DFT (r2SCAN) predicts that a Mo_Zr center in zircon-type O4SiZr has a shortest Mo–O separation, defect charge +2 of 1.99 angstrom, a molybdenum displacement from the lattice site in the +2 charge state of 0.01 angstrom, a shortest Mo–O separation, defect charge -1 of 2.11 angstrom and a molybdenum displacement from the lattice site in the -1 charge state of 0.31 angstrom.